Simulation summary

According to HSE06, a near-interface Ga dangling bond (three N neighbours) with an extra H, Si<sub>3</sub>N<sub>4</sub> on polar-face GaN (0.6 Å inside GaN from interface 1, Si<sub>3</sub>N<sub>4</sub>/GaN on the (0001) Ga face) (remark: one site in one model; shallow levels aren't counted; a lower structure may be missing; the passivant doesn't stay bonded at the defect; a form with H as a separate proton is probably lower; the defect moves or rebonds away from this site) has a stable charge state q at E<sub>F</sub> = E<sub>V</sub> (GaN) of 0.00 e and a q(E<sub>F</sub> = E<sub>CBM</sub>), GaN of -2 e.

According to HISS, an O vacancy plus N close to the interface between SiO<sub>2</sub> and the (1-100) face of GaN (in the amorphous SiO<sub>2</sub>, 0.7 Å away from interface 1) (remark: one site in one model; shallow levels aren't counted; the defect moves or rebonds away from this site; includes a wider rearrangement of the stack) has a stable charge state q at E<sub>F</sub> = E<sub>V</sub> (GaN) of 2 e and a q(E<sub>F</sub> = E<sub>CBM</sub>), GaN of -1 e.

At the TASK level, an N vacancy with added H near the interface of pseudomorphic Al0.25Ga0.75N on GaN(0001) (1.0 Å into the Al0.25Ga0.75N from interface 1, the Ga face, (0001), of GaN against Al0.25Ga0.75N) (remark: one site in one model; shallow levels aren't counted; the passivant doesn't stay bonded at the defect) shows a stable charge state q at E<sub>F</sub> = E<sub>V</sub> (GaN) of 2 e and a q(E<sub>F</sub> = E<sub>CBM</sub>), GaN of 0.00 e.